DFT results

According to rev-vdW-DF2, the NO adsorbate on the Al/Ru-terminated RuAl(110) facet has a minimum adsorbate–surface N–Ru distance of 1.77 Å and a N–O bond length in the adsorbate of 1.17 Å. At the harmonic transition-state theory on RPBE//rev-vdW-DF2 level, the reaction Mo(NH)I3* → Mo(HI)NI2* on Mo/N-terminated β-Mo2N(001) (remark: the program warned about an electronic state; only an estimate, as no saddle converged) shows a log10(kf/s⁻¹) at 200 °C of -8.4, a log10(kf/s⁻¹) at 300 °C of -4.3 and a log10(kf/s⁻¹) at 400 °C of -1.4. At the DFT (r2SCAN) level, Si_Hf-H complex near the a-HfO₂/a-InGaZnO₄ interface (2.6 Å from interface 1 on the amorphous HfO₂ side) (remark: one site in one model; includes a wider rearrangement of the stack; not checked against measurements) shows an EB, positive when bound, relative to interstitial H 5.6 Å deep in amorphous HfO₂, EF = E_VBM of amorphous InGaZnO₄ of 0.24 eV. According to rev-vdW-DF2, Rh(Me-amd)(CO)2 adsorbed on Rh(111) precovered with 15.9 Zn per nm² (1.57 nm² cell, Me-amd: N,N'-dimethylacetamidinate) (remark: this method missed its lab check on clean surfaces; a ligand is bound by another atom than usual) has a ΔE_ads relative to the clean surface (positive = weaker adsorption) of 2.24 eV. According to hybrid DFT (HSE06), a •N≡Ga3 dangling bond with an added F, near the interface of SiO₂ on polar-face GaN (in the GaN, 1.0 Å away from interface 2 with SiO₂, nitrogen face (000-1)) (remark: one site in one model; the site was built around H, so may be tight; a lower structure may be missing; not checked against measurements) has a F dissociation energy to an interstitial site 4.9 Å into GaN, EF at EV of GaN (positive if bound) of 3.31 eV and an energy to release F into an interstitial site 4.9 Å into GaN, Fermi level mid-gap in GaN of 1.70 eV. According to LC-ωPBE-D3(BJ)/SMD//B3LYP-D4, the aqueous cleavage of the Si-O bond of SiF3-OSO2OH (a cluster model of SiO2 in sulfuric acid) by water (helped by H3PO4) (1 M etchant, 3 more waters treated explicitly, associative channel) (remark: this method missed its lab check; a lower path may exist) has a Gibbs energy of activation at 25 °C taken as the largest increase from the reactants or any preceding minimum of 31.4 kJ/mol and a lg(k/s⁻¹) per bond from Eyring theory at 25 °C and c(etchant) = 1 mol/L of 7.3. At the HSE06+D3(BJ)//r2SCAN+rVV10 level, indium cluster (n = 4) on a monolayer MoSe₂ support (unreacted adsorbed state) (remark: the same calculation in r2SCAN+rVV10 missed its lab check) shows a heaped or upright minus flat-lying energy difference of 0.75 eV. At the r2SCAN molecular dynamics level, one impact of a neutral 25 eV Ar atom on hydroxylated monoclinic HfO₂ (-111) with terminal and bridging OH densities of 2.3 and 2.3 nm⁻² (incident along the surface normal, on a trajectory passing 0.89 Å from the O atom 1.8 Å below the top and 1.97 Å from the O atom 1.3 Å below the top, substrate at 0 K, depth measured down from the topmost host atom, negative above it) (remark: the total energy wasn't well conserved; one trajectory, not a mean) shows an E_kin of the projectile at 1.2 fs of 25.04 eV, an E_kin of the projectile at 7.1 fs of 25.05 eV, an E_kin of the projectile at 13 fs of 24.86 eV, an E_kin of the projectile at 18.9 fs of 23.39 eV, an E_kin of the projectile at 26.3 fs of 15.04 eV and an E_kin of the projectile at 33.4 fs of 4.49 eV. At the HSE06 on r2SCAN+rVV10 geometries level, zinc blende GaN co-doped with 16.7% Sr and 16.7% Si on the cation sites (fully relaxed, single Ga₃₂Sr₈Si₈N₄₈ SQS) (remark: this method missed its lab check) shows a theoretical E_gap (counting any defect levels) of 2.14 eV. According to DFT-PBEsol, the band of the bend of CH bonded to two C (mixed with the bend of CH bonded to two C and Ru; bend of CH bonded to Al and two C; the 2nd highest in wavenumber of 6 such; one mode per cell) at the reacting site after the step RuCp2 → Ru(C5H5)* + C5H5* on clean (111) surface of aluminum (cell area 1.1 nm²) (remark: not checked against measurements; the product may have lower forms) has an absolute IR intensity A per cell (E-field perpendicular to the surface) of 0.0 km/mol. At the DFT (r2SCAN) level, Ga,P co-doped antipolar orthorhombic Pbca HfO₂ with 9.38% Ga and 9.38% P on the cation sites (fully relaxed, single Hf₂₆Ga₃P₃O₆₄ SQS) (remark: not checked against measurements) shows an energy above the monoclinic phase of 180.1 meV per formula unit. According to DFT (r2SCAN), Mg at the Σ19 (331)[1-10] symmetric tilt grain boundary in fcc Cu (Cu-site substitution, solute areal density 0.9 nm⁻²) has a minimum Mg–Cu separation of 2.58 Å, a Bader-analysis charge state of the magnesium solute (negative = electrons gained) of 1.59 e and a change in grain boundary normal expansion with respect to the clean boundary of 0.03 Å. At the r2SCAN with HSE06 band edges level, an Ag atom occupying a C lattice site (Ag_C) in silicon carbodiimide nitride in No. 41 (remark: such peaks were too low in GaN) shows a luminescence band maximum for radiative capture of an electron by the defect with charge 0 of 2.19 eV. According to DFT (r2SCAN), niobium nitride in No. 225 (relaxed [111] tensile loading at a fixed hydrostatic pressure of −2 GPa, stress and strain measured from equilibrium at that pressure) (remark: in r2SCAN the structure is unstable, or nearly so, even before it's strained) has a strain enthalpy at 1% tensile strain of 0.6 meV atom⁻¹, a strain enthalpy at 2.5% tensile strain of 3.8 meV atom⁻¹, a strain enthalpy at 5% tensile strain of 15.8 meV atom⁻¹, a strain enthalpy at 7.5% tensile strain of 35.5 meV atom⁻¹, a strain enthalpy at 10% tensile strain of 61.3 meV atom⁻¹ and a strain enthalpy at 12.5% tensile strain of 90.5 meV atom⁻¹. At the DFT (r2SCAN) level, a Ti–O defect pair (Ti_Si–O_C) in 4H-silicon carbide (4H polytype, charge 0, on the C site with 4 Si at 1.88 to 1.90 Å and the Si site with 4 C at 1.88 to 1.89 Å, atom: Ti with 3 C at 2.00 to 2.24 Å and 1 O at 2.10 Å, part of the defect) (remark: the ground state's spin is unsure) shows a Ti Bader charge q (ground state) of 1.69 e. At the DFT (r2SCAN) level, polar orthorhombic (Pca21) Hf₀.₅Zr₀.₅O₂ with Ba on 3.12% of the cation sites and compensating vacancies on 1.56% of the O sites ((001)-oriented film at +1% epitaxial strain, biaxial, one Zr₁₆Hf₁₅BaO₆₃ special quasirandom structure, uniform switching through the Pbcm phase, oxygen ions passing through the cation planes) (remark: not checked against measurements) shows a polarization reversal barrier of 161.8 meV per formula unit, an energy of the polarization-reversed state with respect to the starting state, for a fixed dopant arrangement of 0.9 meV per formula unit and a Ps along c (ΔP/2) of 67.3 μC/cm2. At the hybrid DFT (HSE06) level, Ga vacancy near the interface of coherently strained Al₀.₂₅Ga₀.₇₅N on GaN(0001) (1.6 Å deep on the Al₀.₂₅Ga₀.₇₅N side of interface 1 with Ga-polar (0001) GaN, 4 N neighbours) (remark: one site in one model; this method missed its lab check) shows an optical (vertical) defect level for charge -1 → -2, referenced to the valence band edge of GaN of 2.36 eV, a lattice relaxation energy following the vertical -1 → -2 transition of 0.63 eV, an optical (vertical) defect level for charge -2 → -1, referenced to the valence band edge of GaN of 1.20 eV, a lattice relaxation energy following the vertical -2 → -1 transition of 0.53 eV and a ΔQ (-1/-2) of 1.6 amu^½ Å. At the DD-r2SCAN level, a Hf atom occupying an Al lattice site (Hf_Al) in aluminum nitride (spin-polarized, total moment 0 μB at charge state +1 and 1 μB at charge state 0) shows a (0/1+) donor level above the valence band of 5.43 eV and a (0/1+) donor level below the conduction band of 1.22 eV. According to rev-vdW-DF2, the band of the C-C stretch of CH bonded to two C and Hf (the higher in wavenumber of 2 such; 2 modes per cell) at the reacting site before the step O-Hf(C5H5)(NMe2)(OH)* + H2O → O-Hf(C5H5)(OH)2* + HNMe2 (earlier: HfCp(NMe2)3 binds at O-H and loses NMe2 as HNMe2, then H2O replaces the grafted group's NMe2 with OH, releasing HNMe2) on α-cristobalite SiO2(101) with 4.9 single silanols per nm² (1.6 nm² cell) (remark: such values missed their lab check in r2SCAN+rVV10) has an intensity-weighted average harmonic wavenumber of 1358 cm^-1. According to LAK on r2SCAN geometries, hexagonal wurtzite CdSe (P6₃mc) containing 2.4×10²⁰ In per cm³ on Cd sites, 1.39% of them (periodic dopant array, charge state q = 0, cell fixed to the undoped r2SCAN+rVV10 lattice, no SOC) (remark: not checked against measurements) has an EF − E_CBM of the pure host at equal electron concentration with a homogeneous compensating background charge of 0.740 eV. According to transition-state theory on HSE06-D3(BJ)//r2SCAN+rVV10, the reaction PHC(CH3)3* → PH* + H* + CH2C(CH3)2(g) (β-hydride elimination; the group's β H atom goes to a surface As atom that is bonded to its site) at two bonded surface atoms (Al-PHC(CH3)3 and As-H) on otherwise clean AlAs(110) (1.36 nm² cell) (remark: not checked against measurements; a lower path may exist; its electronic state is in doubt) has a log10 of the rate coefficient for crossing the barrier, in s⁻¹, at 400 °C of -8.6, a log10 of the rate coefficient for crossing the barrier, in s⁻¹, at 550 °C of -4.4 and a log10 of the rate coefficient for crossing the barrier, in s⁻¹, at 700 °C of -1.5. According to optB86b-vdW on r2SCAN geometries, vacancy-mediated migration of Nb in Ru₂Al₃ in No. 139 (on the Al sublattice, in a pair with one Al vacancy) (remark: the same calculation in r2SCAN missed its lab check; a lower, disordered structure isn't counted; an upper bound) has an activation energy of diffusion at a fixed vacancy concentration of 1.08 eV. According to PBEsol on HSE06 geometries, Sn on C's site next to a vacancy of C in C in Fd-3m (charge -1, spin 1/2, about C2h symmetry) (remark: not a gapped ground state in this method) has a combined contribution of all carbon atoms to the net spin magnetisation of 0.98 electrons and a combined contribution of all tin atoms to the net spin magnetisation of 0.02 electrons. According to HSE06 on r2SCAN geometries, an O atom (bonded to 5 Zn; 3.42 Å from the defect) at an O vacancy holding one H (charge +1; as H on metal; the missing O was bonded to 1 In and 3 Zn; nearest metals Zn at 1.8 Å, Zn at 2.0 Å, In at 2.4 Å, Zn at 2.5 Å and Zn at 3.0 Å) in amorphous InZnO_x (In/Zn = 1/3) (remark: such values missed their lab check; a learned potential made the glass; the sign means little, as η is near 1) has a ¹⁷O NMR quadrupolar coupling parameter C_Q of -1.39 MHz.